I₂NbTe₂ (space group C2/m)
functional: HSE
computed minimum direct energy gap: 1.09 eV

AlPO4 (space group C2)
functional: GGA-PBE
computed minimum direct energy gap: 5.55 eV